When the point defect V_Si in beta-trisilicon tetranitride (net spin 2 μB at charge 0 and 1 μB at charge -1) is calculated with r²SCAN (remark: this method missed its lab check), the acceptor level (0/1-) above E_v is 0.64 eV and the acceptor level (0/1-) below E_c is 4.35 eV.
We ran rev-vdW-DF2 on the S monovacancy in free-standing puckered SnS monolayer (remark: an unsure charge correction; such values missed their lab check) and found that its double acceptor level (1-/2-) above E_v is 1.58 eV, its double acceptor level (1-/2-) below E_c is -0.07 eV and its vacuum-referenced (-1/-2) charge transition level is -3.21 eV.